DFT results

## rock-salt NbC
optB88-vdW results
formation energy per atom: -0.67 eV/atom
measured: formation enthalpy -33.7 kcal/mol, or -0.731 eV/atom (cubic face-centered)

## Ru-Cu-Al compound RuCu2Al (Fm-3m)
PET-OMat-S (machine-learned potential) results
formation energy per atom: -0.03 eV/atom

## Pb2F3Cl (R3m)
DFT (PBEsol) results
formation energy per atom: -2.03 eV/atom

## ordered ZnS0.75Te0.25 (Cm)
revPBE results
formation energy per atom: -0.63 eV/atom

## α-quartz SiO2 (P3221)
DFT (PBE) results
remark: doubtful: it includes the strain energy of another functional's geometry
formation energy per atom: -2.67 eV/atom
measured: formation enthalpy -909.11 kJ/mol (chalcedony, 298.15 K)

## HfGe3O8 (Amm2)
SevenNet-l3i5 (machine-learned potential) results
formation energy per atom: -1.90 eV/atom

## ordered TiS1.5Te0.5 (P3m1)
DFT (PBE) results
remark: doubtful: it includes the strain energy of another functional's geometry
formation energy per atom: -1.05 eV/atom

## BaPbRu2O6 (P4/mmm)
DFT (PBE) results
formation energy per atom: -1.34 eV/atom

## Ge3N4 (I-43d)
PET-MAD-S 1.6+D3(BJ) (machine-learned potential) results
formation energy per atom: -0.19 eV/atom
measured: Ge3N4 (phase not stated): formation enthalpy -68.2 kJ/mol (298 K)

## Ru5Rh (P-6m2)
MACE-MPA-0 (machine-learned potential) results
formation energy per atom: 0.01 eV/atom

## Bi2InSbTe6 (R3m)
PBE+D3(BJ) results
formation energy per atom: -0.20 eV/atom

## Ta2Si4C5 (R-3m)
DFT (r2SCAN) results
remark: doubtful: it includes the strain energy of another functional's geometry
formation energy per atom: -0.08 eV/atom